Computed values

According to r2SCAN, Ca3Au4In4 intermetallic (Immm, orthorhombic) has an interband ε_2 at 3 eV of 11 and an interband ε_2 at 5 eV of 4.7. According to r2SCAN+rVV10, SeBr2Cl3F6 (C2/m, monoclinic) has an interband ε_2 at 0.5 eV of 0.00, an interband ε_2 at 0.75 eV of 0.00, an interband ε_2 at 1 eV of 0.04, an interband ε_2 at 1.25 eV of 3.3, an interband ε_2 at 1.5 eV of 10 and an interband ε_2 at 2 eV of 2.5. According to r2SCAN, Cu4Ag3Au2 (C2/m) has an interband ε_2 at 3 eV of 6.0 and an interband ε_2 at 5 eV of 4.6. At the r2SCAN level, lanthanum zinc aluminum germanide (La2Zn3AlGe4) (P-4m2, tetragonal) shows an interband ε_2 at 0.5 eV of 43, an interband ε_2 at 0.75 eV of 35, an interband ε_2 at 1 eV of 31, an interband ε_2 at 1.25 eV of 33, an interband ε_2 at 1.5 eV of 27 and an interband ε_2 at 2 eV of 28.